{"compound": "KCrS2", "space_group": "R-3m", "system": "(11-20) surface plane, 3.6 Å thick layer", "method": "DFT-PBEsol", "work function [eV]": 3.28}
{"compound": "Ag2Cu3Al5", "space_group": "C2/m", "system": "(010) surface plane, 6.2 Å thick layer", "method": "DFT-PBEsol", "work function [eV]": 4.64}
{"compound": "Mn3Ir", "space_group": "P6_3/mmc", "system": "(0001) surface plane, 5.9 Å thick layer", "method": "DFT (LDA)", "remark": "doubtful", "work function [eV]": 5.34}
{"compound": "Ni2GeSi", "space_group": "P2_1/m", "system": "(010) surface plane, 3.4 Å thick layer", "method": "PW91", "work function [eV]": 4.50}
{"compound": "CoCu", "space_group": "Pmmn", "system": "(001) surface plane, 15.0 Å thick layer", "method": "DFT-PBEsol", "work function [eV]": 4.45}
{"compound": "FeMoSi2", "system": "(001) film, about 9 Å thick (on the ordered crystal's own axes), with Ta for the outermost Mo", "method": "DFT-PBE", "work function [eV]": 3.53}
{"compound": "VMn", "space_group": "Pm-3m", "system": "(110) surface plane, 10.2 Å thick layer", "method": "DFT-PBE", "remark": "doubtful", "work function [eV]": 4.72}
{"compound": "orthorhombic NiSi", "space_group": "Pnma", "system": "(001) surface plane, 11.0 Å thick layer", "method": "RPBE", "work function [eV]": 4.14, "measured": "NiSi (Pnma): work function = 4.84 eV"}
{"compound": "L10 CoPt", "space_group": "P4/mmm", "system": "(110) surface, 9.4 Å film", "method": "DFT-PBEsol", "work function [eV]": 5.22}
{"compound": "gamma′-TiCo3", "system": "(111) surface plane, 6.1 Å thick layer", "method": "DFT-PBE", "remark": "doubtful", "work function [eV]": 4.43}
{"compound": "VTaC2", "space_group": "R-3m", "system": "(10-10) surface plane, 3.6 Å thick layer", "method": "DFT-r2SCAN", "work function [eV]": 3.90}
{"compound": "Sc2Ni2In", "space_group": "P4/mbm", "system": "(100) surface plane, 7.1 Å thick layer", "method": "DFT-PBE", "work function [eV]": 3.40}
{"compound": "BiAs", "space_group": "C2/m", "system": "(100) surface plane, 7.2 Å thick layer", "method": "DFT-PBE", "work function [eV]": 4.32}
{"compound": "WSSe", "system": "bismuth replacing selenium in a sheet, with 14.3% bismuth", "method": "DFT-PBE", "remark": "doubtful", "work function [eV]": 4.66}
{"compound": "BaMnGe", "space_group": "P4/nmm", "system": "(100) surface plane, 3.9 Å thick layer", "method": "DFT (LDA)", "remark": "doubtful: this method may have relaxed the cell to another structure than the given one", "work function [eV]": 3.74}
{"compound": "W4Mo", "space_group": "C2/m", "system": "(100) surface plane, 12.9 Å thick layer", "method": "DFT (LDA)", "work function [eV]": 4.13}
{"compound": "MoReS4", "space_group": "Cm", "system": "freestanding sheet, 2 layers thick", "method": "PBE+D3(BJ)", "work function [eV]": 4.39}
{"compound": "GeBiSbTe4", "system": "arsenic replacing tellurium (next to 3 Bi and 3 Sb) in a sheet, with 25% arsenic", "method": "DFT-HSE06", "remark": "doubtful", "work function [eV]": 5.43}
{"compound": "NbMnGe4", "space_group": "C2/m", "system": "(100) surface plane, 12.6 Å thick layer", "method": "DFT-PBE", "work function [eV]": 4.48}
{"compound": "hcp Rh", "space_group": "P63/mmc", "system": "(0001) surface, 4.3 Å film", "method": "DFT (LDA)", "work function [eV]": 5.43, "measured": "Rh (phase not stated): work function = 4.8 eV (polycrystal, from Richardson plot, thermionic emission)"}
{"compound": "1T-TiSe2", "system": "freestanding sheet, 2 layers thick", "method": "DFT-PBE", "work function [eV]": 5.36}
{"compound": "Ta2NbAl9", "space_group": "C2/m", "system": "(100) surface plane, 13.6 Å thick layer", "method": "DFT-PBE", "work function [eV]": 4.10}
{"compound": "TiMoCu2", "space_group": "Pmn21", "system": "(100) surface, 8.8 Å film", "method": "vdW-DF", "work function [eV]": 4.19}
{"compound": "WSnS2Te2", "space_group": "Imm2", "system": "(110) surface plane, 16.1 Å thick layer", "method": "DFT-PBEsol", "work function [eV]": 4.90}
{"compound": "Ni2B", "space_group": "I4/mcm", "system": "(100) surface plane, 7.4 Å thick layer", "method": "DFT-PBEsol", "work function [eV]": 4.50}
{"compound": "δ′-Ti2N", "space_group": "I41/amd", "system": "(001) surface, 8.9 Å film", "method": "DFT-PBE", "work function [eV]": 3.55}
{"compound": "CoFe", "system": "(010) surface slab, ≈12-Å-thick layer, film plane {110} in the underlying cubic frame, outermost Fe exchanged for Mn", "method": "DFT (LDA)", "work function [eV]": 4.85}
{"compound": "SrCo2As2", "space_group": "I4/mmm", "system": "(101) surface plane, 7.5 Å thick layer", "method": "AM05", "work function [eV]": 3.77}
{"compound": "PdNi", "space_group": "R-3m", "system": "(11-20) surface plane, 5.3 Å thick layer", "method": "DFT (LDA)", "work function [eV]": 4.87}
{"compound": "orthorhombic PtSi", "space_group": "Pnma", "system": "(100) surface, 11.2 Å film", "method": "DFT-PBEsol", "work function [eV]": 5.01, "measured": "PtSi (Pnma): work function = 4.97 eV"}
{"compound": "B2 BeCo", "system": "(110) surface plane, 9.2 Å thick layer", "method": "DFT-PBEsol", "work function [eV]": 4.91}
{"compound": "hexagonal close-packed Zn", "system": "(0001) surface plane, 7.2 Å thick layer", "method": "DFT-PBE", "work function [eV]": 4.33, "measured": "work function = 4.26 eV ((0001) face, photoelectric)"}